First-principles data

Crystal; Symmetry; System; Method; Remark; Result
TlGaCl4; Pnma; -; r²SCAN+rVV10; "has imaginary modes; without LO-TO splitting"; highest-frequency Γ mode without LO–TO splitting 393 cm⁻¹
Ba2TeSe; R-3m; at 300 K; r²SCAN+rVV10; -; "κL,a 5.4 W m⁻¹ K⁻¹; lattice contribution to the b-axis thermal conductivity 5.4 W m⁻¹ K⁻¹; lattice part of the thermal conductivity along c 6.2 W m⁻¹ K⁻¹"
Ba1 La2 Se4; Pnma, orthorhombic; temperature: 600 K; r²SCAN+rVV10; -; "phonon frequency below which 50% of the heat is carried for a grain size of 100 nm 45 cm⁻¹; phonon frequency below which 90% of the heat is carried for a grain size of 100 nm 104 cm⁻¹"
C2 Cs2 Pt1; P-3m1, trigonal; temperature: 600 K; DFT-r2SCAN; -; "median group velocity vg of the heat carriers in the most thermally resistive direction 1.0 km s⁻¹; median lifetime of heat-carrying phonons along the direction of lowest thermal conductivity 2.8 ps"
Bi3 O2 Sr6; I4/mmm, tetragonal; -; r²SCAN+rVV10; -; "phonon contribution to the Helmholtz free energy (T = 50 K) 23 meV atom⁻¹; phonon contribution to the Helmholtz free energy (T = 100 K) 17 meV atom⁻¹; phonon contribution to the Helmholtz free energy (T = 200 K) -9 meV atom⁻¹; phonon contribution to the Helmholtz free energy (T = 298 K) -47 meV atom⁻¹; phonon contribution to the Helmholtz free energy (T = 600 K) -206 meV atom⁻¹; phonon contribution to the Helmholtz free energy (T = 1000 K) -476 meV atom⁻¹"
calcium metatantalate; Pnma, orthorhombic; -; DFT-r2SCAN; -; "position of the strongest infrared absorption band 561 cm⁻¹; integrated intensity of the strongest infrared absorption band 1795 km/mol; total IR intensity 13352 km/mol; maximum polar-mode LO frequency ωLO 894 cm⁻¹"
As1 In2 P1; I-42d, tetragonal; holes; HSE06 with spin–orbit coupling; -; "S at carrier concentration 1e+18 cm⁻³ and T = 900 K 622 μV/K; S at carrier concentration 1e+19 cm⁻³ and T = 900 K 452 μV/K; S at carrier concentration 1e+20 cm⁻³ and T = 900 K 264 μV/K; S at carrier concentration 1e+21 cm⁻³ and T = 900 K 114 μV/K"
Ba2 Mn1 Nb1 O6; I4/mmm, tetragonal; -; r²SCAN+U; -; "E above hull 1 meV atom⁻¹; density 6.39 g/cm3"
Sb1 Sc1 Se3; R3m, rhombohedral; temperature: 300 K; r²SCAN+rVV10; -; "size of cubic forces relative to harmonic forces in per cent for classical thermal motion 18; four-phonon share of heat-carrying phonon scattering in per cent 6; wave-like tunneling share of κL in percent 4"
EuAl2Cl8; P2/c; -; r²SCAN+rVV10; -; "minimum Al–Cl interatomic distance 2.15 Å; minimum Eu–Cl interatomic distance 2.97 Å"
Ga1 In3 N4; Cm, monoclinic; -; DFT-r2SCAN; signs depend on the cell's orientation; "piezoelectric constant e11 0.44 C m⁻²; piezoelectric constant e12 -0.59 C m⁻²; piezoelectric constant e13 0.06 C m⁻²; piezoelectric constant e15 0.63 C m⁻²; piezoelectric constant e24 0.04 C m⁻²; piezoelectric constant e26 -0.45 C m⁻²"
vanadium(IV) oxide(M1); -; V 2p core level, reference: vanadium, in space group 229; DFT-r2SCAN; -; "binding energy with respect to EF 513.11 eV; ΔBE 1.01 eV; core-level binding energy shift due to initial-state effects 1.78 eV; relaxation contribution to the binding energy shift -0.77 eV"
Ba1 In1 O6 Sb1 Sr1; F-43m, cubic; -; DFT-HSE06; -; "electronic contribution to the dielectric constant 3.85; real part of the refractive index 1.96; birefringence Δn 0.000; sub-gap reflectivity R 0.106; αe 16.2 Å³ per formula unit"
Mg3CoCl8; R-3m; at 600 K; r²SCAN+U+rVV10; -; "median group velocity vg of the heat carriers in the most thermally resistive direction 1.8 km s⁻¹; median lifetime of heat-carrying phonons along the direction of lowest thermal conductivity 7.6 ps"
calcite-type GaBO3; R-3c; electrons; HSE06 with spin–orbit coupling; -; "S at carrier concentration 1e+18 cm⁻³ and T = 300 K -442 μV/K; S at carrier concentration 1e+19 cm⁻³ and T = 300 K -249 μV/K; S at carrier concentration 1e+20 cm⁻³ and T = 300 K -90 μV/K; S at carrier concentration 1e+21 cm⁻³ and T = 300 K -21 μV/K"
MnPdTe; F-43m; -; DFT-r2SCAN; -; ΔHf -0.5 eV/atom